{"formula": "a-GaZnO (Ga:Zn = 2:1)", "case": "O atom (neighbours Ga at 1.83 Å (which has 4 O), Ga at 1.88 Å (5 O), Ga at 1.91 Å (4 O); 3.2 Å from the defect) at an O vacancy (charge 0; the missing O was bonded to 2 Ga and 1 Zn; nearest metals Ga at 1.5 Å, Ga at 1.6 Å, Zn at 3.3 Å, Ga at 3.3 Å and Ga at 3.5 Å)", "xc": "r2SCAN with half a core hole", "remark": "such values missed their lab check; a learned potential made the glass", "O K-edge absorption onset shift relative to the same atom without the defect [eV]": -0.16, "O K-edge NEXAFS centroid shift referenced to the same atom without the defect [eV]": 0.24}
{"formula": "non-crystalline InGaZnO4 formed by cooling at 3 kelvin per picosecond", "case": "O atom (of a hydroxyl; neighbours Ga at 1.95 Å (which has 5 O), In at 2.12 Å (6 O); H at 0.982 Å; 0.98 Å from the defect) at interstitial H (charge +1; as a hydroxyl; nearest metals Ga at 2.3 Å, Ga at 2.6 Å, In at 2.8 Å, Zn at 2.9 Å and In at 3.0 Å)", "xc": "r2SCAN with a full core hole", "remark": "such values missed their lab check; a learned potential made the glass; includes a lasting rearrangement of the glass", "O K-edge absorption onset shift relative to the same atom without the defect [eV]": 1.74, "O K-edge NEXAFS centroid shift referenced to the same atom without the defect [eV]": 1.32}